First-principles data

PBEsol run on matlockite-type CaFCl, neutral fluorine vacancy, +1.2% biaxial (001) strain, 24-atom supercell, elemental reference states finished: E_form = 6.5 eV